compound	space group	case	functional	average nearest-neighbor distance [angstrom]	film thickness t from the outermost nuclear positions [angstrom]	minimum interatomic distance [angstrom]
PtAu	R-3m	(10-10) surface, 6.5 Å film	PBEsol	2.717	5.031	2.665